Simulation summary

Heusler TiPd2Sn in Fm-3m, (110) surface, 6.8 Å film | PET-MAD-S 1.6 (machine-learned potential) | surface energy 1.30 J/m²
Ca5Mg4Y(101) surface in No. 123, 7.6 Å film | HSE06 (remark: doubtful: it includes the strain energy of another functional's geometry) | surface energy 0.66 J/m²
LiCdPSe4(100) surface in No. 82, 15.4 Å film | LDA (remark: doubtful: it includes the strain energy of another functional's geometry) | surface energy 0.33 J/m²
HfCu2(10-11) surface in No. 191, 6.7 Å film | HSE06 (remark: doubtful: it includes the strain energy of another functional's geometry) | surface energy 1.71 J/m²
V5Co8 in R-3m, (10-11) surface, 11.8 Å film | BEEF-vdW (remark: doubtful: it includes the strain energy of another functional's geometry) | surface energy 2.73 J/m²
BaIn2Ga2 in I4/mmm, (100) surface, 9.5 Å film | MS-B86bl (remark: doubtful: it includes the strain energy of another functional's geometry) | surface energy 0.57 J/m²
PtPdNi2 in R-3m, (11-20) surface, 4.0 Å film | r²SCAN | surface energy 2.10 J/m²
ZrCr6Ge6(10-11) surface in No. 191, 11.5 Å film | r2SCAN+rVV10 (remark: doubtful: it includes the strain energy of another functional's geometry) | surface energy 2.09 J/m²
LaSe2(001) surface in No. 14, 4.2 Å film | PET-OMat-S (machine-learned potential) | surface energy 0.39 J/m²
BaZnAl2(11-20) surface in No. 166, 6.5 Å film | r2SCAN+D3(BJ)-ATM | surface energy 0.74 J/m²
Pd8AuIn2(001) surface in No. 71, 6.0 Å film | PET-OMat-S (machine-learned potential) | surface energy 1.32 J/m²
PtSeTe(11-20) surface in No. 156, 5.9 Å film | r2SCAN+SOC (remark: doubtful: it includes the strain energy of another functional's geometry) | surface energy 0.79 J/m²